Computed values

r2SCAN, averaged at 300 K predicts that SnMgK2S4 (space group P2/m) has an avg. m_h* of 1.39 mₑ.